First-principles data

Calculations on a neutral vacancy on the O sublattice in scheelite-type KOsO4 with r²SCAN yield a ΔM_tot per vacancy of 0.00 Bohr magnetons.

Calculations on a neutral vacancy on the S sublattice in NaNdS2 (space group R-3m, #166) with r²SCAN+rVV10 (remark: 4f moments left out) yield a ΔM_tot per vacancy of 0.00 Bohr magnetons.